Simulation summary

Calculations on WNbCaO6 in Pc, monoclinic with r2SCAN+U yield a bulk modulus K of 160 GPa.
Calculations on Mg2CuTeO6 in P1, triclinic with r2SCAN+U yield a ⟨μ_spin(Cu)⟩ including induced moments of 1 μ_B.
With r2SCAN+rVV10, we obtain for C12H6N2S4 in P21/c a S 3p orbital occupancy per atom of 3.8 and a band center ε_3p − E_VBM of occupied S states of -4.18 eV.
With r2SCAN+rVV10, we obtain for SnGe4Te4Se in R3m, rhombohedral an average Bader charge of Sn of 0.82 e, an average Bader charge of Ge of 0.42 e, an average Bader charge of Te of -0.42 e and an average Bader charge of Se of -0.80 e.
Calculations on Ni8Sn in I4/mmm with r²SCAN yield a heat of formation of -0.01 eV atom⁻¹.
Calculations on KSrSbS4 in P21/m with r2SCAN+rVV10 yield a shortest Sb–S distance of 2.32 Å, a shortest Sr–S distance of 3.02 Å and a shortest K–S distance of 3.20 Å.
With r2SCAN+rVV10, we obtain for In2Mg3Se6 in R3, rhombohedral a shortest Mg–Se distance of 2.48 Å and a shortest In–Se distance of 2.60 Å.
With r²SCAN, we obtain for Rh5Mg3B2 in P4/mbm, tetragonal a calculated energy gap of 0.00 eV.
With r²SCAN, we obtain for GaInSc2 in P4/mmm, tetragonal a reflectance trough wavelength of 690 nm and a reflectance at the dip minimum of 47 %.
With r²SCAN, we obtain for CaMg2Sn3 in Cmmm an electronic density of states N(EF) with SO coupling of 0.37 per eV per atom.
With r²SCAN, we obtain for Zn3Ag4Mg2 in C2/m, monoclinic an Ag 4d projected DOS at the Fermi level (states/eV per Ag atom) of 0.028 and a Zn 3d projected DOS at the Fermi level (states/eV per Zn atom) of 0.004.
With r2SCAN shifted to the HSE06 gap + SOC, we obtain for Bi2Mg6AsN in Fm-3m, cubic a n∞ of 4.09, an ε∞ of 16.7, a refractive index n (λ = 589 nm) of 4.60, an absorption threshold for vertical transitions at α = 1 μm⁻¹ of 0.56 eV, a calculated blueshift of the absorption onset from the bandgap of 0.18 eV and an absorption threshold for vertical transitions at α = 10 μm⁻¹ of 1.61 eV.
With r2SCAN+rVV10, we obtain for Ag3K3As2 in R-3m, rhombohedral a modulus of rigidity (G) of 13.5 GPa, an elastic modulus (E) of 35.1 GPa, a Poisson's ratio ν of 0.30, a mass density of 4.57 g/cm^3, a bulk modulus of 29.2 GPa and a universal anisotropy index A^U of 2.2.
With HSE06, we obtain for Ta2AgBa3O9 in C2/m, monoclinic a calculated energy gap of 1.87 eV.
Calculations on Sn3InAu4Sr2 in P-4m2, tetragonal with r²SCAN yield a magnitude of the In quadrupole coupling constant of 124 MHz and a highest In NQR frequency of 20.7 MHz.
Calculations on Ga4AuRhY2 in Amm2, orthorhombic with r²SCAN yield a real dielectric function ε1(633 nm) of 0.14 and an imaginary dielectric function ε2(633 nm) of 22.
With r²SCAN, we obtain for MnCr2Si in Immm, orthorhombic a maximum sphere-projected spin moment of 1.53 μ_B.
Calculations on Sr2TiO9As2 in Cc, monoclinic with r²SCAN yield a Vzz at the Ti nucleus of -7.80 ×10²¹ V/m², a η of the EFG at Ti of 0.07, a magnitude of the Ti quadrupole coupling constant of 46.6 MHz and a highest Ti NQR frequency of 9.97 MHz.
Calculations on TcAg2Cl4F2 in C2/m, monoclinic with r2SCAN+rVV10 yield a shortest Tc–F distance of 1.91 Å, a shortest Tc–Cl distance of 2.37 Å and a shortest Ag–Cl distance of 2.84 Å.
Calculations on ZrNi4B in P6/mmm with r²SCAN yield a C11 of 347 GPa, a C12 of 126 GPa, a C13 of 148 GPa, a C33 of 367 GPa and a C44 of 81.1 GPa.
With r2SCAN + SOC, we obtain for ClO2GeF5 in C2221, orthorhombic a r²SCAN bandgap including SOC of 2.44 eV.
Calculations on Bi2RuLa6 in P-62m, hexagonal with r2SCAN+rVV10 yield an electronic density of states N(EF) with SO coupling of 0.77 per eV per atom.
Calculations on Ga2ZnPt2NiZr3 in Amm2, orthorhombic with r²SCAN yield a σ_abs/V for a small spherical nanoparticle in water at λ = 400–700 nm of 12 μm²/μm³ and a σ_abs/V for a small spherical nanoparticle in water at λ = 700–1350 nm of 3.9 μm²/μm³.
Calculations on LaCrUO6 in P-31c with HSE06 yield a calculated energy gap of 3.20 eV.
With r²SCAN, we obtain for Ga6Fe6Yb in Immm, orthorhombic a site-projected magnetic moment of Yb of -0.25 μ_B.
With r²SCAN, we obtain for PbCuGd in P63/mmc, hexagonal an average Bader volume of Gd of 19.2 Å^3, an average Bader volume of Cu of 18.4 Å^3 and an average Bader volume of Pb of 31.4 Å^3.
Calculations on ScHoK2Te4 in P2/m, monoclinic with HSE06 (remark: 4f levels left out) yield a calculated energy gap of 1.70 eV.
With r²SCAN, we obtain for RuMoV6 in Amm2, orthorhombic a Drude plasma frequency of 5.48 eV, a root-mean-square Fermi velocity of 3.80 ×10⁵ m/s, a figure of merit ρ0λ of 7.19 ×10⁻¹⁶ Ω m², an ωp,min of 5.04 eV, a highest plasma frequency ωp in any direction of 6.19 eV and a ρλ product along the best axis of 5.94 ×10⁻¹⁶ Ω m².
Calculations on Al3CoTi2 in P63/mmc, hexagonal with r²SCAN yield a total magnetic moment per atom of 0.46 μB/atom.
With r2SCAN+rVV10, we obtain for AlCeTlSe4 in P21/m, monoclinic a volume per atom of 27.4 Å3/atom.
Calculations on Ac2MnScS6 in P21/c with r²SCAN yield a Mn 3d orbital occupancy per atom of 5.3, a band center ε_3d − E_VBM of occupied Mn states of -3.30 eV, a Sc 3d orbital occupancy per atom of 1.6, an Ac 6d orbital occupancy per atom of 1.8, an Ac 5f orbital occupancy per atom of 0.5 and a band center ε_5f − E_VBM of occupied Ac states of -2.80 eV.
Calculations on Cu4SnGe in Cmcm with r²SCAN yield an interband ε2 at 3 eV of 10 and an interband ε2 at 5 eV of 7.6.